First-principles data

TiCoGe (space group P-62m), -0.8% biaxial strain in the (0001) plane / GGA-PBEsol / lattice constant a 6.039 Å / lattice constant c 3.751 Å / density 7.546 g/cm³ / mean distance to the nearest neighbour 2.429 Å / shortest distance from Ti to its first shell of neighbours 2.591 Å / longest distance from Ti to its first shell of neighbours 3.095 Å [expt.: unstrained TiCoGe (Fe2P type, hexagonal, P-62m): a = 6.222, c = 3.727 Å (X-ray diffraction)]
Au2CuSn3 (space group C2/m), +2% uniaxial strain along [010] / GGA-PBEsol / lattice constant a 21.86 Å / lattice constant b 4.348 Å / lattice constant c 5.353 Å / density 10.62 g/cm³ / mean distance to the nearest neighbour 2.703 Å / shortest distance from Cu to its first shell of neighbours 2.672 Å
ordered Mg0.5Zn0.5SnO3 (space group R3, No. 146) / GGA-PBEsol / lattice constant a 5.293 Å / lattice constant c 14.10 Å / density 6.161 g/cm³ / mean distance to the nearest neighbour 2.038 Å / shortest distance from Mg to its first shell of neighbours 2.055 Å / longest distance from Mg to its first shell of neighbours 2.183 Å
stannite Cu2CdSnTe4 / GGA-PBEsol / lattice constant a 6.200 Å / lattice constant c 12.28 Å / density 6.112 g/cm³ / mean distance to the nearest neighbour 2.618 Å / shortest distance from Te to its first shell of neighbours 2.555 Å / longest distance from Te to its first shell of neighbours 2.815 Å [expt.: a = 6.196 Å (tetragonal), density = 6.1318 g/cm³ (tetragonal, calculated from lattice parameters, X-ray diffraction)]
In2Ga5As7 (space group P1) / r²SCAN / lattice constant a 4.094 Å / lattice constant b 9.164 Å / lattice constant c 10.03 Å / density 5.385 g/cm³ / mean distance to the nearest neighbour 2.476 Å / shortest distance from As to its first shell of neighbours 2.440 Å
Ca3Zn4As4 (space group Immm, No. 71) / GGA-PBEsol / lattice constant a 3.998 Å / lattice constant b 8.202 Å / lattice constant c 13.37 Å / density 5.161 g/cm³ / mean distance to the nearest neighbour 2.654 Å
ordered Sn0.5Ge0.5SSe (space group P3m1, No. 156) / rVV10 / lattice constant a 3.722 Å / lattice constant c 11.83 Å / density 4.838 g/cm³ / mean distance to the nearest neighbour 2.617 Å
TaVSe5 (space group I4mm, No. 107), at 1.5 gigapascals / GGA-PBEsol / lattice constant a 6.562 Å / lattice constant c 11.36 Å / density 4.254 g/cm³ / mean distance to the nearest neighbour 2.309 Å / shortest distance from Ta to its first shell of neighbours 2.337 Å / longest distance from Ta to its first shell of neighbours 2.437 Å
LiMnVO5 (space group Pmn21) / PBE+U / lattice constant a 3.627 Å / lattice constant b 4.610 Å / lattice constant c 11.66 Å
Ba2ZrTiO6 (space group Fm-3m), at 2.5 GPa / GGA-PBE / lattice constant a 8.199 Å / density 6.142 g/cm³ / mean distance to the nearest neighbour 2.185 Å / shortest distance from Ti to its first shell of neighbours 1.992 Å / longest distance from Ti to its first shell of neighbours 1.992 Å / change in volume -1.532 %
In6GeS (space group P-6m2), at 1 GPa / GGA-PBE / lattice constant a 4.861 Å / lattice constant c 12.03 Å / density 5.353 g/cm³ / mean distance to the nearest neighbour 2.735 Å / shortest distance from Ge to its first shell of neighbours 2.760 Å / longest distance from Ge to its first shell of neighbours 2.806 Å
Sn4S7Se (space group R3m) / GGA-PBE / lattice constant a 7.533 Å / lattice constant c 18.23 Å / density 4.328 g/cm³ / mean distance to the nearest neighbour 2.612 Å / shortest distance from Sn to its first shell of neighbours 2.601 Å / longest distance from Sn to its first shell of neighbours 2.721 Å